First-principles data

Crystal & Symmetry & System & Method & Remark & Principal ⁶⁹Ga hyperfine value (smallest in size) [MHz] & Principal ⁶⁹Ga hyperfine value (middle in size) [MHz] & Principal ⁶⁹Ga hyperfine value (largest in size) [MHz] \\
\hline
wurtzite GaN & P6₃mc, No. 186 & Mn_Ga–S_N pair, charge +1, spin 2, about Cs symmetry, nucleus: Ga with 4 N at 1.94 to 1.98 Å, 3.13 Å from the atom with the most spin, mean of 2 alike & DFT-HSE06 & the isotropic part lacks core polarization & 9.79 & 10.4 & 12.0 \\